DFT results

Crystal; Symmetry; Functional; Result
Th2ZnAs2O2; P-4m2, No. 115; r2SCAN meta-GGA; "mean surface energy of the equilibrium shape 1.08 J/m²; flatness of the equilibrium shape 1.12; elongation of the equilibrium shape 1; sphericity of the equilibrium shape 0.94; formation energy of a 5 nm particle -2.224 eV per atom"
NV⁻ in 3C-SiC with back Sn at (+2, +0.6, 0)% strain; -; PBE (216 sites); "zero-field splitting D 839.4 MHz; rhombic splitting E 59.0 MHz"